DFT results

Q: What does r2SCAN+rVV10 give for the reaction Se-Se + CH3OH → Se-OCH3 + H-Se of one molecule with one Se-Se bond in GeSe2 (amorphous) (at one 2.35 Å bond picked as typical, with the attacked Se bonded to 1 Se and 1 Ge, and the leaving Se to 1 Se and 1 Ge at an angle of 100° to the bond, with the molecule beside it, before it reacts) (remark: a learned potential made the glass)?
A: The attacked-Se Bader charge is -0.23 e, the net Bader charge on the departing Se is -0.19 e, the Bader effective charge of the O atom originating from the molecule is -1.18 e and the partial charge (Bader) on the transferred H is 0.59 e.

Task: estimate the HSE06 result for a carbon–germanium defect pair (C_O–Ge_Zr) in baddeleyite (ZrO2) (charge -1, spin 1/2, on the O site with 4 Zr at a mean 2.21 Å, about C1 symmetry, nucleus: Zr with 6 O at 2.02 to 2.34 Å and 1 C at 2.32 Å, 2.32 Å from the atom with the most spin) (remark: this charge is never the stable one).
Answer: quadrupolar coupling constant of ⁹¹Zr -34.8 MHz, EFG asymmetry (Vxx − Vyy)/Vzz 0.74, net spin within the atom's Voronoi cell 0.019 electrons, local s-channel spin population (PAW-sphere projection) 0.002 electrons, p contribution to the site's PAW-sphere spin magnetisation 0.002 electrons and d-orbital spin population in the atom's PAW sphere 0.005 electrons